Calculated properties

| compound | theory | remark | lg(k_fwd/s⁻¹) at 200 °C | lg(k_fwd/s⁻¹) at 300 °C | lg(k_fwd/s⁻¹) at 400 °C | log10 of the reverse reaction rate per site in s⁻¹ at unit coverages and 300 °C | base-10 logarithm of the reactive sticking coefficient at 300 °C |
|---|---|---|---|---|---|---|---|
| Ir(100): NHNH* → 2 NH* | harmonic transition-state theory on rev-vdW-DF2 | this method missed its lab check on barriers | 8.4 | 9.3 | 9.9 | 3.1 | 0.0 |